DFT results

amorphous SiO2 after drying, with exposed, strained Si and a free OH coverage of 1.4 per nm², reaction Ru(tmm)(CO)3 → Ru(tmm)(CO)2* + CO (Ru(tmm)(CO)3 = tricarbonyl(trimethylenemethane)ruthenium) at a full inhibitor layer of (dimethylamino)trimethylsilane (bound by SiMe3(NMe2) → SiC3H9* + C2H6N*; 0.7 per nm²), 1.45 nm² supercell
functional: r2SCAN+rVV10
remark: one patch of a glass that a learned potential made; the slab has a lower form
reacting Ru-O distance at the transition state: 2.71 angstrom
reacting Ru-C distance at the transition state: 2.69 angstrom